DFT results

MnKS₂ [C2/c, no. 15] by DFT (r2SCAN) → NN Mn–S separation 2.27 angstrom, NN K–S separation 3.23 angstrom